Simulation summary

Formula	Space group	Functional	Result
KMnCl3	Pnma	r2SCAN+U	Mn–Cl nearest-neighbor distance 2.54 Å; K–Cl nearest-neighbor distance 3.14 Å
CeHO	P4/nmm	r2SCAN	Ce–O nearest-neighbor distance 2.37 Å; Ce–H nearest-neighbor distance 2.46 Å
CaMg7Cu5	Imm2	r2SCAN	NN Cu–Cu separation 2.62 Å; Mg–Cu nearest-neighbor distance 2.65 Å; NN Mg–Mg separation 2.84 Å; Ca–Mg nearest-neighbor distance 3.06 Å
CaBi2O(BO3)2	Pnma	r2SCAN+rVV10	B–O nearest-neighbor distance 1.36 Å; Bi–O nearest-neighbor distance 2.09 Å; Ca–O nearest-neighbor distance 2.31 Å
CmFePO	P4/nmm	r2SCAN	Cm–O nearest-neighbor distance 2.30 Å; Fe–P nearest-neighbor distance 2.31 Å
Sr2BiIrO6	R-3	r2SCAN	Ir–O nearest-neighbor distance 1.98 Å; Bi–O nearest-neighbor distance 2.30 Å; Sr–O nearest-neighbor distance 2.50 Å
Cu4Te2SeS	I-42m	r2SCAN	Cu–S nearest-neighbor distance 2.23 Å; Cu–Se nearest-neighbor distance 2.36 Å; Cu–Te nearest-neighbor distance 2.54 Å
Na2MnTe3	C2/m	r2SCAN+rVV10	Mn–Te nearest-neighbor distance 2.74 Å; Na–Te nearest-neighbor distance 3.01 Å
LaAgNb2O7	I-4m2	r2SCAN	Nb–O nearest-neighbor distance 1.79 Å; Ag–O nearest-neighbor distance 2.34 Å; La–O nearest-neighbor distance 2.67 Å
C15H12ClN5O	P2_1	r2SCAN+rVV10	H–N nearest-neighbor distance 1.03 Å; C–H nearest-neighbor distance 1.08 Å; C–O nearest-neighbor distance 1.23 Å; C–N nearest-neighbor distance 1.28 Å; NN N–N separation 1.30 Å; NN C–C separation 1.38 Å
ErCu(TeO3)2Br	P21/c	r2SCAN	Te–O nearest-neighbor distance 1.87 Å; Cu–O nearest-neighbor distance 1.90 Å; Er–O nearest-neighbor distance 2.28 Å; Cu–Br nearest-neighbor distance 3.00 Å
LaNpO2Cl2	P4mm	r2SCAN	Np–O nearest-neighbor distance 2.36 Å; La–O nearest-neighbor distance 2.38 Å; Np–Cl nearest-neighbor distance 3.13 Å
Nb3Ru4Ge	R-3m	r2SCAN	Ru–Ge nearest-neighbor distance 2.59 Å; Nb–Ru nearest-neighbor distance 2.63 Å
RhIr5Al6	Cmmm	r2SCAN	Ir–Al nearest-neighbor distance 2.58 Å; Rh–Al nearest-neighbor distance 2.58 Å
Ti4CuGa	Cmmm	r2SCAN	Ti–Cu nearest-neighbor distance 2.72 Å; Ti–Ga nearest-neighbor distance 2.72 Å
CrRhP	Pnma	r2SCAN	Rh–P nearest-neighbor distance 2.28 Å; Cr–P nearest-neighbor distance 2.54 Å
Mg2ZrRh4Ge	P4/mmm	r2SCAN	Mg–Rh nearest-neighbor distance 2.64 Å; Rh–Ge nearest-neighbor distance 2.64 Å; Zr–Rh nearest-neighbor distance 2.75 Å
Sr2CoO4	P2_1/c	r2SCAN+U	Co–O nearest-neighbor distance 1.76 Å; Sr–O nearest-neighbor distance 2.42 Å
FrLuSe2	R-3m	r2SCAN+rVV10	Lu–Se nearest-neighbor distance 2.83 Å; Fr–Se nearest-neighbor distance 3.61 Å
SrNpHfO6	P-31c	r2SCAN+U	Np–O nearest-neighbor distance 2.07 Å; Hf–O nearest-neighbor distance 2.09 Å; Sr–O nearest-neighbor distance 2.56 Å
UMoO5	C2/c	r2SCAN+U	U–O nearest-neighbor distance 1.89 Å; Mo–O nearest-neighbor distance 1.93 Å
Mn3CrO8	P6_3mc	r2SCAN+U	Cr–O nearest-neighbor distance 1.88 Å; Mn–O nearest-neighbor distance 1.89 Å
Nb4SiC2As	P-6m2	r2SCAN	Nb–C nearest-neighbor distance 2.23 Å; Nb–Si nearest-neighbor distance 2.65 Å; Nb–As nearest-neighbor distance 2.66 Å
potassium tetrachloroaurate	P2_1/c	r2SCAN+rVV10	Au–Cl nearest-neighbor distance 2.30 Å; K–Cl nearest-neighbor distance 3.13 Å